Relaxed structures from a DFT study of SiHCl2 adsorbed on Si-terminated tetragonal MoSi2(112) precovered with 1.8 C6H6 per nm²

They can include metastable forms and reference structures, such as a clean host or a free molecule. Learned potentials proposed many of the starting structures, and made any amorphous part.

A slab (C18Cl2H19Mo32Si81), relaxed in rev-vdW-DF2 with the first 64 atoms held:
152
Lattice="12.8556 0 0 -0.0108 12.8556 0 0 0 25" pbc="T T F"
Si 0.033 0.033 6
Si 6.461 0.033 6
Si 3.244 3.247 6
Si 9.672 3.247 6
Si 0.028 6.461 6
Si 6.456 6.461 6
Si 3.239 9.675 6
Si 9.667 9.675 6
Si 4.03 0.817 6.673
Si 10.458 0.817 6.673
Si 0.814 4.031 6.673
Si 7.242 4.031 6.673
Si 4.025 7.245 6.673
Si 10.453 7.245 6.673
Si 0.808 10.459 6.673
Si 7.236 10.459 6.673
Mo 1.63 1.631 7.321
Mo 8.058 1.631 7.321
Mo 4.841 4.845 7.321
Mo 11.269 4.845 7.321
Mo 1.624 8.059 7.321
Mo 8.052 8.059 7.321
Mo 4.836 11.273 7.321
Mo 11.263 11.273 7.321
Si 5.657 2.445 7.968
Si 12.085 2.445 7.968
Si 2.44 5.659 7.968
Si 8.868 5.659 7.968
Si 5.652 8.873 7.968
Si 12.079 8.873 7.968
Si 2.435 12.087 7.968
Si 8.863 12.087 7.968
Si 0.015 0.015 8.641
Si 6.443 0.015 8.641
Si 3.226 3.229 8.641
Si 9.654 3.229 8.641
Si 0.01 6.443 8.641
Si 6.438 6.443 8.641
Si 3.221 9.657 8.641
Si 9.649 9.657 8.641
Mo 4.042 0.829 9.289
Mo 10.47 0.829 9.289
Mo 0.826 4.043 9.289
Mo 7.253 4.043 9.289
Mo 4.037 7.257 9.289
Mo 10.465 7.257 9.289
Mo 0.82 10.471 9.289
Mo 7.248 10.471 9.289
Si 1.642 1.643 9.937
Si 8.069 1.643 9.937
Si 4.853 4.857 9.937
Si 11.281 4.857 9.937
Si 1.636 8.071 9.937
Si 8.064 8.071 9.937
Si 4.847 11.285 9.937
Si 11.275 11.285 9.937
Si 5.639 2.427 10.609
Si 12.066 2.427 10.609
Si 2.422 5.641 10.609
Si 8.85 5.641 10.609
Si 5.633 8.855 10.609
Si 12.061 8.855 10.609
Si 2.417 12.069 10.609
Si 8.845 12.069 10.609
Mo 0.016 0.026 11.233
Mo 6.447 0.017 11.23
Mo 6.44 6.445 11.23
Mo 3.224 3.227 11.254
Mo 9.659 3.225 11.268
Mo 0.011 6.44 11.25
Mo 3.218 9.649 11.262
Mo 9.646 9.65 11.265
Si 0.803 4.03 11.848
Si 4.026 0.817 11.874
Si 10.448 0.82 11.875
Si 7.242 4.019 11.876
Si 4.016 7.249 11.874
Si 10.45 7.243 11.873
Si 0.818 10.446 11.877
Si 7.243 10.449 11.878
Si 1.656 1.625 12.704
Si 8.076 1.641 12.744
Si 8.056 8.067 12.716
Si 11.257 4.849 12.753
Si 4.857 4.864 12.759
Si 1.631 8.063 12.781
Si 4.852 11.28 12.751
Si 11.286 11.286 12.764
Mo 5.633 2.407 13.13
Mo 8.828 5.635 13.132
Mo 5.626 8.84 13.136
Mo 12.057 8.852 13.131
Mo 2.407 12.056 13.134
Mo 8.832 12.054 13.136
Mo 12.053 2.405 13.17
Mo 2.411 5.62 13.156
Si 0.097 0.076 13.818
Si 6.527 0.084 13.813
Si 0.037 6.487 13.839
Si 6.515 6.518 13.821
Si 3.316 3.207 13.868
Si 9.669 3.262 13.88
Si 3.25 9.685 13.877
Si 9.681 9.69 13.879
Si 0.89 3.885 14.288
Si 10.453 7.185 14.442
Si 4.145 0.566 14.483
Si 10.546 0.575 14.492
Si 7.03 4.109 14.482
Si 4.117 7.06 14.473
Si 0.621 10.54 14.49
Si 7.045 10.528 14.482
C 4.587 0.212 16.438
C 11 0.211 16.436
C 6.605 4.538 16.425
C 4.545 6.66 16.416
C 0.258 11.013 16.434
C 6.671 10.981 16.433
C 6.022 0.52 16.636
C 12.429 0.546 16.629
C 5.158 4.258 16.639
C 4.218 5.226 16.639
C 6.928 5.965 16.645
C 5.984 6.941 16.634
C 6.974 12.416 16.633
C 0.54 12.456 16.62
H 12.696 1.599 16.745
Si 10.888 6.803 16.736
C 5.236 10.679 16.678
C 11.685 10.691 16.686
C 4.28 11.63 16.681
C 10.713 11.625 16.683
H 1.579 12.772 16.734
H 6.317 1.564 16.758
H 4.855 3.221 16.802
H 3.168 4.967 16.797
H 7.975 6.232 16.799
H 6.297 7.978 16.773
H 8.017 12.716 16.751
H 4.95 9.64 16.852
H 11.432 9.648 16.88
H 3.242 11.341 16.857
H 9.682 11.32 16.869
H 3.923 0.887 17.004
H 10.33 0.882 17
H 7.266 3.867 16.999
H 3.883 7.336 16.985
H 7.35 10.319 16.998
H 0.942 10.359 17.003
Cl 10.571 4.783 17.18
Cl 0.029 7.193 17.252
H 10.084 7.552 17.754

A slab (C18Cl2H19Mo32Si81), relaxed in rev-vdW-DF2 with the first 64 atoms held:
152
Lattice="12.8556 0 0 -0.0108 12.8556 0 0 0 25" pbc="T T F"
Si 0.033 0.033 6
Si 6.461 0.033 6
Si 3.244 3.247 6
Si 9.672 3.247 6
Si 0.028 6.461 6
Si 6.456 6.461 6
Si 3.239 9.675 6
Si 9.667 9.675 6
Si 4.03 0.817 6.673
Si 10.458 0.817 6.673
Si 0.814 4.031 6.673
Si 7.242 4.031 6.673
Si 4.025 7.245 6.673
Si 10.453 7.245 6.673
Si 0.808 10.459 6.673
Si 7.236 10.459 6.673
Mo 1.63 1.631 7.321
Mo 8.058 1.631 7.321
Mo 4.841 4.845 7.321
Mo 11.269 4.845 7.321
Mo 1.624 8.059 7.321
Mo 8.052 8.059 7.321
Mo 4.836 11.273 7.321
Mo 11.263 11.273 7.321
Si 5.657 2.445 7.968
Si 12.085 2.445 7.968
Si 2.44 5.659 7.968
Si 8.868 5.659 7.968
Si 5.652 8.873 7.968
Si 12.079 8.873 7.968
Si 2.435 12.087 7.968
Si 8.863 12.087 7.968
Si 0.015 0.015 8.641
Si 6.443 0.015 8.641
Si 3.226 3.229 8.641
Si 9.654 3.229 8.641
Si 0.01 6.443 8.641
Si 6.438 6.443 8.641
Si 3.221 9.657 8.641
Si 9.649 9.657 8.641
Mo 4.042 0.829 9.289
Mo 10.47 0.829 9.289
Mo 0.826 4.043 9.289
Mo 7.253 4.043 9.289
Mo 4.037 7.257 9.289
Mo 10.465 7.257 9.289
Mo 0.82 10.471 9.289
Mo 7.248 10.471 9.289
Si 1.642 1.643 9.937
Si 8.069 1.643 9.937
Si 4.853 4.857 9.937
Si 11.281 4.857 9.937
Si 1.636 8.071 9.937
Si 8.064 8.071 9.937
Si 4.847 11.285 9.937
Si 11.275 11.285 9.937
Si 5.639 2.427 10.609
Si 12.066 2.427 10.609
Si 2.422 5.641 10.609
Si 8.85 5.641 10.609
Si 5.633 8.855 10.609
Si 12.061 8.855 10.609
Si 2.417 12.069 10.609
Si 8.845 12.069 10.609
Mo 3.231 3.231 11.23
Mo 9.656 3.241 11.23
Mo 3.222 9.659 11.23
Mo 0.011 0.007 11.261
Mo 6.44 0.01 11.264
Mo 0.007 6.441 11.253
Mo 6.442 6.439 11.27
Mo 9.647 9.655 11.257
Si 10.44 7.245 11.847
Si 4.036 0.81 11.877
Si 10.467 0.806 11.876
Si 0.809 4.031 11.873
Si 7.23 4.034 11.876
Si 4.024 7.233 11.873
Si 0.8 10.462 11.874
Si 7.238 10.454 11.876
Si 11.293 4.841 12.702
Si 4.858 4.855 12.741
Si 4.834 11.283 12.703
Si 1.646 1.64 12.752
Si 8.081 1.645 12.757
Si 1.64 8.08 12.764
Si 8.037 8.066 12.763
Si 11.27 11.275 12.783
Mo 5.626 2.412 13.137
Mo 12.058 2.416 13.131
Mo 2.414 5.618 13.126
Mo 5.604 8.85 13.132
Mo 2.409 12.053 13.136
Mo 8.84 12.073 13.136
Mo 8.836 5.617 13.168
Mo 12.049 8.834 13.155
Si 3.31 3.299 13.814
Si 9.737 3.292 13.814
Si 3.297 9.735 13.828
Si 9.658 9.712 13.85
Si 0.044 0.045 13.876
Si 6.468 0.066 13.879
Si 0.096 6.421 13.866
Si 6.453 6.479 13.882
Si 10.52 7.107 14.285
Si 7.113 10.506 14.432
Si 3.826 0.89 14.485
Si 10.282 0.909 14.488
Si 0.926 3.782 14.483
Si 7.336 3.777 14.494
Si 3.803 7.318 14.474
Si 0.897 10.275 14.471
C 3.463 1.335 16.435
C 9.955 1.407 16.43
C 1.372 3.425 16.438
C 7.801 3.428 16.437
C 3.358 7.722 16.413
C 1.321 9.862 16.412
C 3.769 2.77 16.634
C 10.219 2.857 16.599
C 2.808 3.731 16.634
C 9.226 3.785 16.616
C 1.909 7.451 16.619
C 0.979 8.43 16.625
C 3.694 9.141 16.642
C 2.762 10.128 16.633
C 2.028 1.035 16.681
C 8.537 1.068 16.707
C 1.073 1.988 16.682
C 7.548 1.984 16.702
H 11.254 3.19 16.698
H 9.478 4.844 16.721
Si 7.624 10.175 16.702
H 4.813 3.065 16.755
H 3.104 4.775 16.758
H 1.595 6.417 16.776
H 12.783 8.178 16.781
H 4.739 9.395 16.811
H 3.09 11.159 16.786
H 8.301 0.027 16.928
H 0.035 1.702 16.861
H 6.525 1.662 16.909
H 1.732 12.851 16.857
H 4.144 0.669 16.992
H 10.659 0.773 16.997
H 0.71 4.1 17.006
H 7.126 4.094 17.001
H 4.013 7.04 16.983
H 0.665 10.541 16.984
H 9.004 10.546 17.141
Cl 7.437 8.149 17.189
Cl 6.34 11.234 17.984

A slab (C18Cl2H19Mo32Si81), relaxed in rev-vdW-DF2 with the first 64 atoms held:
152
Lattice="12.8556 0 0 -0.0108 12.8556 0 0 0 25" pbc="T T F"
Si 0.033 0.033 6
Si 6.461 0.033 6
Si 3.244 3.247 6
Si 9.672 3.247 6
Si 0.028 6.461 6
Si 6.456 6.461 6
Si 3.239 9.675 6
Si 9.667 9.675 6
Si 4.03 0.817 6.673
Si 10.458 0.817 6.673
Si 0.814 4.031 6.673
Si 7.242 4.031 6.673
Si 4.025 7.245 6.673
Si 10.453 7.245 6.673
Si 0.808 10.459 6.673
Si 7.236 10.459 6.673
Mo 1.63 1.631 7.321
Mo 8.058 1.631 7.321
Mo 4.841 4.845 7.321
Mo 11.269 4.845 7.321
Mo 1.624 8.059 7.321
Mo 8.052 8.059 7.321
Mo 4.836 11.273 7.321
Mo 11.263 11.273 7.321
Si 5.657 2.445 7.968
Si 12.085 2.445 7.968
Si 2.44 5.659 7.968
Si 8.868 5.659 7.968
Si 5.652 8.873 7.968
Si 12.079 8.873 7.968
Si 2.435 12.087 7.968
Si 8.863 12.087 7.968
Si 0.015 0.015 8.641
Si 6.443 0.015 8.641
Si 3.226 3.229 8.641
Si 9.654 3.229 8.641
Si 0.01 6.443 8.641
Si 6.438 6.443 8.641
Si 3.221 9.657 8.641
Si 9.649 9.657 8.641
Mo 4.042 0.829 9.289
Mo 10.47 0.829 9.289
Mo 0.826 4.043 9.289
Mo 7.253 4.043 9.289
Mo 4.037 7.257 9.289
Mo 10.465 7.257 9.289
Mo 0.82 10.471 9.289
Mo 7.248 10.471 9.289
Si 1.642 1.643 9.937
Si 8.069 1.643 9.937
Si 4.853 4.857 9.937
Si 11.281 4.857 9.937
Si 1.636 8.071 9.937
Si 8.064 8.071 9.937
Si 4.847 11.285 9.937
Si 11.275 11.285 9.937
Si 5.639 2.427 10.609
Si 12.066 2.427 10.609
Si 2.422 5.641 10.609
Si 8.85 5.641 10.609
Si 5.633 8.855 10.609
Si 12.061 8.855 10.609
Si 2.417 12.069 10.609
Si 8.845 12.069 10.609
Mo 0.022 0.027 11.235
Mo 6.449 0.017 11.233
Mo 6.423 6.452 11.244
Mo 3.22 3.246 11.29
Mo 9.665 3.218 11.252
Mo 0.034 6.434 11.275
Mo 3.221 9.653 11.256
Mo 9.643 9.653 11.26
Si 4.036 7.235 11.833
Si 4.05 0.82 11.886
Si 10.447 0.818 11.877
Si 0.78 4.047 11.882
Si 7.232 4.018 11.891
Si 10.447 7.246 11.86
Si 0.806 10.453 11.874
Si 7.246 10.451 11.868
Si 1.632 1.587 12.592
Si 8.081 1.639 12.71
Si 4.852 4.837 12.741
Si 11.262 4.844 12.777
Si 1.6 8.083 12.75
Si 8.064 8.061 12.796
Si 4.868 11.284 12.751
Si 11.281 11.288 12.757
Mo 8.841 5.632 13.058
Mo 12.038 8.854 13.142
Mo 2.405 12.065 13.135
Mo 8.835 12.053 13.132
Mo 5.649 2.408 13.165
Mo 12.043 2.381 13.158
Mo 5.625 8.857 13.17
Mo 2.397 5.635 13.281
Si 0.113 0.085 13.836
Si 6.551 0.087 13.825
Si 6.505 6.425 13.837
Si 3.347 3.175 13.886
Si 9.692 3.267 13.863
Si 12.828 6.493 13.858
Si 9.666 9.681 13.876
Si 3.169 9.752 13.866
Si 3.93 7.401 14.25
Si 1.026 3.544 14.386
Si 10.352 7.149 14.448
Si 4.19 0.479 14.501
Si 10.568 0.53 14.491
Si 7.334 4.033 14.538
Si 7.095 10.537 14.474
Si 0.568 10.556 14.487
Si 2.238 5.47 15.726
H 1.236 4.166 16.028
C 4.59 0.114 16.447
C 10.996 0.146 16.443
C 9.913 6.701 16.384
C 6.719 10.943 16.422
C 0.255 10.963 16.442
C 7.817 4.602 16.462
C 10.223 5.266 16.621
C 7.519 6.049 16.642
C 8.477 7.007 16.613
C 6.988 12.386 16.648
C 6.012 0.463 16.669
C 12.418 0.486 16.672
C 9.263 4.311 16.665
C 5.293 10.594 16.668
C 11.684 10.624 16.685
C 4.313 11.522 16.677
C 10.709 11.557 16.678
C 0.533 12.402 16.665
H 6.264 1.517 16.815
H 12.679 1.537 16.818
H 11.271 4.991 16.773
H 8.195 8.054 16.758
H 5.047 9.542 16.835
H 9.674 11.251 16.848
H 1.571 12.715 16.804
H 8.024 12.704 16.78
H 9.549 3.279 16.889
H 6.483 6.329 16.853
H 11.434 9.573 16.854
H 3.282 11.21 16.857
H 3.903 0.773 17.003
H 10.311 0.805 17.002
Cl 3.817 4.757 16.952
Cl 1.317 6.879 17.005
H 10.584 7.367 16.955
H 0.948 10.297 16.983
H 7.412 10.294 16.984
H 7.171 3.972 17.096

A slab (C18Cl2H19Mo32Si81), relaxed in rev-vdW-DF2 with the first 64 atoms held:
152
Lattice="12.8556 0 0 -0.0108 12.8556 0 0 0 25" pbc="T T F"
Si 0.033 0.033 6
Si 6.461 0.033 6
Si 3.244 3.247 6
Si 9.672 3.247 6
Si 0.028 6.461 6
Si 6.456 6.461 6
Si 3.239 9.675 6
Si 9.667 9.675 6
Si 4.03 0.817 6.673
Si 10.458 0.817 6.673
Si 0.814 4.031 6.673
Si 7.242 4.031 6.673
Si 4.025 7.245 6.673
Si 10.453 7.245 6.673
Si 0.808 10.459 6.673
Si 7.236 10.459 6.673
Mo 1.63 1.631 7.321
Mo 8.058 1.631 7.321
Mo 4.841 4.845 7.321
Mo 11.269 4.845 7.321
Mo 1.624 8.059 7.321
Mo 8.052 8.059 7.321
Mo 4.836 11.273 7.321
Mo 11.263 11.273 7.321
Si 5.657 2.445 7.968
Si 12.085 2.445 7.968
Si 2.44 5.659 7.968
Si 8.868 5.659 7.968
Si 5.652 8.873 7.968
Si 12.079 8.873 7.968
Si 2.435 12.087 7.968
Si 8.863 12.087 7.968
Si 0.015 0.015 8.641
Si 6.443 0.015 8.641
Si 3.226 3.229 8.641
Si 9.654 3.229 8.641
Si 0.01 6.443 8.641
Si 6.438 6.443 8.641
Si 3.221 9.657 8.641
Si 9.649 9.657 8.641
Mo 4.042 0.829 9.289
Mo 10.47 0.829 9.289
Mo 0.826 4.043 9.289
Mo 7.253 4.043 9.289
Mo 4.037 7.257 9.289
Mo 10.465 7.257 9.289
Mo 0.82 10.471 9.289
Mo 7.248 10.471 9.289
Si 1.642 1.643 9.937
Si 8.069 1.643 9.937
Si 4.853 4.857 9.937
Si 11.281 4.857 9.937
Si 1.636 8.071 9.937
Si 8.064 8.071 9.937
Si 4.847 11.285 9.937
Si 11.275 11.285 9.937
Si 5.639 2.427 10.609
Si 12.066 2.427 10.609
Si 2.422 5.641 10.609
Si 8.85 5.641 10.609
Si 5.633 8.855 10.609
Si 12.061 8.855 10.609
Si 2.417 12.069 10.609
Si 8.845 12.069 10.609
Mo 0.02 0.017 11.23
Mo 6.444 0.027 11.231
Mo 0.012 6.445 11.232
Mo 3.231 3.226 11.271
Mo 9.651 3.227 11.253
Mo 6.437 6.441 11.252
Mo 9.646 9.649 11.262
Mo 3.219 9.651 11.264
Si 7.23 4.031 11.848
Si 4.019 0.82 11.876
Si 10.453 0.817 11.873
Si 0.814 4.019 11.876
Si 4.024 7.241 11.875
Si 10.445 7.249 11.873
Si 7.245 10.448 11.875
Si 0.815 10.451 11.878
Si 1.647 1.642 12.748
Si 8.082 1.627 12.704
Si 1.627 8.069 12.711
Si 4.827 4.853 12.755
Si 11.282 4.866 12.758
Si 8.058 8.063 12.782
Si 4.86 11.286 12.761
Si 11.28 11.281 12.751
Mo 12.056 2.405 13.126
Mo 2.395 5.637 13.138
Mo 12.054 8.84 13.137
Mo 5.63 8.857 13.132
Mo 2.405 12.053 13.136
Mo 8.835 12.057 13.131
Mo 5.626 2.405 13.17
Mo 8.837 5.622 13.153
Si 0.099 0.084 13.813
Si 6.528 0.076 13.816
Si 0.081 6.526 13.827
Si 6.451 6.494 13.842
Si 9.738 3.208 13.866
Si 3.244 3.266 13.881
Si 3.247 9.701 13.88
Si 9.675 9.686 13.877
Si 7.311 3.897 14.288
Si 3.961 7.266 14.435
Si 4.127 0.562 14.492
Si 10.57 0.566 14.482
Si 0.557 4.125 14.476
Si 10.529 7.078 14.473
Si 0.611 10.53 14.485
Si 7.062 10.541 14.489
C 4.588 0.209 16.434
C 11.014 0.209 16.437
C 0.111 4.512 16.419
C 10.941 6.662 16.415
C 0.243 10.98 16.434
C 6.719 11.03 16.428
C 12.448 0.518 16.635
C 6.015 0.556 16.619
C 11.515 4.247 16.618
C 10.59 5.231 16.623
C 0.545 12.415 16.633
C 6.991 12.476 16.606
H 6.276 1.612 16.729
C 0.452 5.928 16.665
Si 4.323 6.836 16.723
C 12.382 6.92 16.651
C 5.296 10.697 16.687
C 11.664 10.677 16.68
C 4.315 11.622 16.686
C 10.707 11.627 16.681
H 8.028 12.802 16.713
H 12.74 1.564 16.758
H 11.197 3.214 16.771
H 9.536 4.987 16.775
H 1.497 6.18 16.845
H 12.713 7.948 16.813
H 1.589 12.714 16.753
H 11.381 9.637 16.857
H 5.052 9.656 16.893
H 3.288 11.306 16.883
H 9.669 11.339 16.86
H 3.915 0.877 16.999
H 10.349 0.883 17.004
H 0.756 3.819 16.987
H 10.282 7.342 16.983
H 0.924 10.316 16.994
H 7.41 10.384 16.997
H 3.994 5.431 17.119
Cl 6.311 7.109 17.335
Cl 3.14 8.044 17.968
